[hybrid DFT (HSE06)] NiPd2Pt [C2/m]: theoretical band-gap energy = 0.0 eV
[hybrid DFT (HSE06)] BaRhPuO6 [P-31c]: theoretical band-gap energy = 1.8 eV
[hybrid DFT (HSE06)] Ca2BiInO6 [P21/c]: theoretical band-gap energy = 2.6 eV
[GW (G0W0@r2SCAN)] Ge3O4 [P42/mbc]: theoretical band-gap energy = 3.9 eV
[hybrid DFT (HSE06)] Li2ScOsO6 [P21/c]: theoretical band-gap energy = 0.2 eV
[DFT (r2SCAN)] ScMn2GeC [Cmcm]: theoretical band-gap energy = 0.0 eV
[DFT (r2SCAN)] Ca2Au2In3 [C2/m]: theoretical band-gap energy = 0.0 eV
[DFT (r2SCAN)] AuSn2 [R-3m]: theoretical band-gap energy = 0.0 eV [experiment: AuSn2 (Pbca): band gap 0 eV (a metal, no gap)]
[hybrid DFT (HSE06)] Ba2AuSb3 [Fmmm]: theoretical band-gap energy = 0.0 eV
[r2SCAN+rVV10] Ta2RuTe4 [P-1]: theoretical band-gap energy = 0.0 eV
[GW (G0W0@r2SCAN)] Sc2TeSe2 [Immm]: theoretical band-gap energy = 1.8 eV
[hybrid DFT (HSE06)] NaNb3Cl8 [R-3m]: theoretical band-gap energy = 1.8 eV
[r2SCAN+rVV10] La3PS2 [Immm]: theoretical band-gap energy = 0.0 eV
[DFT (r2SCAN)] MnNi2RhN [P4/mmm]: theoretical band-gap energy = 0.0 eV
[hybrid DFT (HSE06)] AgCuZnF6 [P-31c]: theoretical band-gap energy = 1.2 eV
[hybrid DFT (HSE06)] Rb3FeS3 [P21/c]: theoretical band-gap energy = 2.9 eV
[hybrid DFT (HSE06)] BiSbS3 [Pnma]: theoretical band-gap energy = 1.7 eV
[hybrid DFT (HSE06)] Rb2Co2PtS4 [Fmmm]: theoretical band-gap energy = 2.1 eV
[hybrid DFT (HSE06)] U2TaS6 [P21/c]: theoretical band-gap energy = 0.6 eV
[hybrid DFT (HSE06)] LiPuAg2Sb2 [P-3m1]: theoretical band-gap energy = 0.0 eV
[hybrid DFT (HSE06)] Mn3FeCl8 [C2/m]: theoretical band-gap energy = 3.6 eV
[hybrid DFT (HSE06)] NaBiCdO4 [Imma]: theoretical band-gap energy = 1.9 eV
[hybrid DFT (HSE06)] NpCmPo6 [Amm2]: theoretical band-gap energy = 0.0 eV
[hybrid DFT (HSE06)] Ba2SrBN3 [P4/mmm]: theoretical band-gap energy = 1.8 eV